[rev-vdW-DF2//r2SCAN+rVV10] amorphous SiO2 with a surface OH density of 4.1 nm⁻², etch step (*O)3SiF + CF2(g) → (*O)2SiF-CF2-*O (CF2 inserting into the Si-O back bond), at a site with one Si that starts bonded to F at 1.58, O at 1.60, O at 1.61 and O at 1.63 Å, whose 1.60 Å bond breaks, 1.45 nm² cell (remark: not checked against measurements; one patch of a glass that a learned potential made; one site of one small amorphous model; the reference surface relaxed to a lower form; the surface is metastable, as it has a lower form): adsorption energy before reaction (negative if bound) = -0.14 eV, reaction energy (from the separated reactants to the product) = -0.46 eV, reaction energy (from the separated reactants to the product, at the best site found) = -1.54 eV
[HSE06-D3(BJ)//r2SCAN+rVV10] Br-Si(111) surface with each top Si atom singly terminated, etch step (*Si)3SiBr + NH3(g) → (*Si)3Si(NH2) + HBr(g) (NH3 replacing Br), 1.15 nm² cell (remark: not checked against measurements): adsorption energy before reaction (negative if bound) = -0.15 eV, reaction energy (from the separated reactants to the separated products) = 0.50 eV, reaction energy (from the separated reactants to the adsorbed products, before desorption) = 0.16 eV, desorption energy of the gaseous product = 0.33 eV